* initially bare a-InGaZnO4 after replacement of 6.0 O/nm² with Cl (2 Cl per O replaced), removal of one surface atom as ZnCl2(g), surface unit cell of 1.16 nm²: rev-vdW-DF2//r2SCAN+rVV10 (remark: not checked against measurements; a rebuilt layer, which a real surface needn't reach; an upper bound; one patch of a glass that a learned potential made) removal energy at the easiest site found, with any ligands taken from the surface 1.54 eV
* gaseous GeHMeCl, name: chlorohydrido(methyl)germanium: PBE0-D3(BJ)//ωB97X-D3(BJ) (remark: not checked against measurements) IE_v 8.43 eV, adiabatic ionization energy (AIE) 7.42 eV, EA (vertical) 1.22 eV, adiabatic electron affinity 2.03 eV, anion vertical detachment energy 2.62 eV
* quartz (silica) in P3_221, zirconium–hydrogen complex (Zr_Si–H_i), charge state -1: r²SCAN (remark: such values missed their lab check) O 1s XPS binding energy shift from the pristine host (initial-state approximation, one atom 1.9 Å away from the defect center) -2.24 eV, O 1s XPS binding energy shift from the pristine host (initial-state approximation, one atom 2.0 Å away from the defect center) -1.98 eV, O 1s XPS binding energy shift from the pristine host (initial-state approximation, one atom 2.6 Å away from the defect center) -1.43 eV, initial-state ΔEB(O 1s), defective minus perfect crystal, for a single atom 2.7 Å from the defect centre (lower signed value of 2 site types there) -1.64 eV, initial-state O 1s core-level shift (CLS, binding-energy scale) from pristine bulk for one atom in the shell 2.7 Å from the defect center, higher in value of the shell's 2 site classes -1.50 eV, O 1s XPS binding energy shift from the pristine host (initial-state approximation, one atom 2.8 Å away from the defect center) -0.67 eV
* slab model of the orthorhombic Pca21 HfO2 (001) surface (free-standing, 6 cation layers), polar axis [001], 4 H2O added to each side of the 26 Å² surface cell, positive and negative refer to the as-cut polarization: one-shot HSE06 on r2SCAN+rVV10 orbitals and geometries (remark: the same calculation in r2SCAN+rVV10 missed its lab check; the film left that phase as it relaxed, and what it became depends on the search; rough, as the bare film leaves this phase) energy of adsorption on the initially bare film, per H2O (negative when energetically favoured) -0.889 eV
* diamond cubic silicon, interstitial molybdenum (Mo_i), global-minimum configuration found for each charge state: DD-r2SCAN principal value of the isotropic elastic dipole tensor, P, for q = 0 (positive = expansive) 1.9 eV
* surface reaction TiHNF(ads) → TiHF(ads) + N(ads) on TiN(100) with mixed N/Ti termination: optB88-vdW//rev-vdW-DF2 (remark: the same calculation in rev-vdW-DF2 missed its lab check) barrier height from the adsorbed reactant to the transition state 3.03 eV
* adsorbed CH3CHC(O)CHCHCHC on Ir(111): rev-vdW-DF2 (remark: this method missed its lab check) energy of formation from CH4(g), H2O(g) and H2(g) 5.95 eV
* HCOOH adsorbed on Ru(0001): detailed balance with unit sticking on r2SCAN+rVV10//rev-vdW-DF2 (remark: the same calculation in rev-vdW-DF2 missed its lab check on binding energies) log10 k_des(200 °C) in s⁻¹ 6.1, log10 k_des(300 °C) in s⁻¹ 7.8, log10 k_des(400 °C) in s⁻¹ 9.0
* the reaction Al(acac)Cl2* → AlCl2* + acac* on Al/Ni-terminated NiAl(110), acac: acetylacetonate: RPBE//rev-vdW-DF2 apparent activation barrier, referenced to the gas-phase reactant 1.32 eV
* an isolated pair of neutral Cl and Pt atoms, lowest electronic state found, positive if the Pt end is positive: scalar-relativistic r2SCAN dipole moment at a separation of 0.3 Å 1.03 D, dipole moment at a separation of 0.35 Å 1.94 D, dipole moment at a separation of 0.4 Å 2.48 D, dipole moment at a separation of 0.45 Å 2.69 D, dipole moment at a separation of 0.5 Å 2.48 D, dipole moment at a separation of 0.6 Å 1.47 D
* breakup of the free negative ion SiFBrI2⁻ into SiFI2⁻ and Br fragments: ωB97M-V//ωB97X-D3(BJ) (remark: not checked against measurements) dissociation energy (T = 0 K) 2.07 eV
* Ni adatom on Ni-terminated δ-Ni2Si(100), non-reconstructed surface, lowest-γ termination: PBEsol (remark: not checked against measurements) effective formation energy at 300 °C relative to the stoichiometric bulk crystal 0.44 eV